First-principles data

Q: What does r2SCAN meta-GGA give for TiCo$_6$Ga$_5$ (space group Cmmm)?
A: The magnetization M is 0.00 μ_B/atom.

Task: estimate the r2SCANh result for SrGa$_2$Te$_4$ (space group Fddd).
Answer: magnetization M 0.00 μ_B/atom

Q: What does r2SCANh give for Zn$_{10}$Ge$_4$Si$_5$P$_{16}$Te$_4$ (space group I$\bar{4}$)?
A: The magnetization M is 0.00 μ_B/atom.

Q: What does r2SCAN+rVV10 give for (B$_3$P$_4$H$_{16}$)(BF$_4$) (space group P2$_1$/m)?
A: The magnetization M is 0.00 μ_B/atom.

Task: estimate the r2SCAN+rVV10 result for Bi$_2$NOF$_{11}$ (space group P1).
Answer: magnetization M 0.00 μ_B/atom

Q: What does r2SCAN+rVV10 give for α-SnSe (space group Pnma)?
A: The magnetization M is 0.00 μ_B/atom.

Q: What does r2SCAN meta-GGA give for Nb$_6$CdSi (space group F4$_1$32)?
A: The magnetization M is 0.00 μ_B/atom.

Q: What does r2SCAN meta-GGA give for ZnMnO3 (space group R3c)?
A: The magnetization M is 0.00 μ_B/atom.

Q: What does r2SCAN+rVV10 give for Bi$_3$SbS$_6$ (space group R$\bar{3}$m)?
A: The magnetization M is 0.00 μ_B/atom.

Q: What does r2SCAN meta-GGA give for ScRu3C (space group Pm-3m)?
A: The magnetization M is 0.00 μ_B/atom.

Task: estimate the r2SCAN meta-GGA result for Zr$_2$Ta$_2$O$_9$ (space group P2/m).
Answer: magnetization M 0.00 μ_B/atom

Q: What does r2SCANh give for GeSb$_2$O$_5$ (space group Cmc2$_1$)?
A: The magnetization M is 0.00 μ_B/atom.